{"formula": "Ca-Cu-Al compound CaCuAl", "sg": "I4/mmm, tetragonal", "xc": "MACE-MPA-0 (machine-learned potential)", "bulk modulus [GPa]": 48}